Computed values

We ran DFT (r2SCAN) on cubic ZrFe intermetallic in Pm-3m and found that its density of states at the Fermi energy is 0.45 per eV per atom.
When hexagonal ZrScCS in P-6m2 is calculated with DFT (r2SCAN), the density of states at the Fermi energy is 0.47 per eV per atom.
When MnPd2Pt8 in C2/m is calculated with DFT (r2SCAN), the density of states at the Fermi energy is 1.18 per eV per atom.
When tetragonal europium rhodium arsenide (EuRh2As2) in I4/mmm is calculated with DFT (r2SCAN), the density of states at the Fermi energy is 0.52 per eV per atom.